Calculated properties

crystal	symmetry	system	method	remark	principal component of A(¹⁷⁷Hf) with the smallest absolute value [MHz]	hafnium-177 hyperfine interaction tensor eigenvalue with the middle absolute value [MHz]	¹⁷⁷Hf principal hyperfine coupling constant (largest in magnitude) [MHz]
HfO4Zr	Pc	aluminum-fluorine pair (Al_{Zr}–F_{O}), polar orthorhombic phase, Hf and Zr in alternate (001) planes, charge +1, spin 1/2, on the O site with 2 Hf and 1 Zr at a mean 2.11 Å, about C1 symmetry, nucleus: Hf with 7 O at 2.02 to 2.30 Å, 2.3 Å from the atom with the most spin	hybrid DFT (HSE06)	a lower, rearranged state exists; the isotropic part lacks core polarization	-9.01	-9.21	-9.81
polar orthorhombic HfO2	Pca21	lanthanum-tantalum pair (La_{Hf}–Ta_{Hf}), charge -3, spin 1/2, about C1 symmetry, nucleus: Hf with 7 O at 2.07 to 2.50 Å, 3.05 Å from the atom with the most spin	hybrid DFT (HSE06)	hardly checked against measurements for such a metal; the electron may be partly the host's own; the isotropic part lacks core polarization	23.6	28.1	38.8